Computed values

According to r2SCAN+rVV10, KNaAgBi (P21/c) has a crystallographic density Dx of 5.38 g cm⁻³, an E_compound − E_competing phases of 86 meV/atom, a cohesive energy per atom of 2.24 eV per atom and a D(EF) of 0.01 per eV per atom. According to r2SCAN meta-GGA, Ca2LaNbN4 (Cm) has a calculated band gap of 0.0 eV.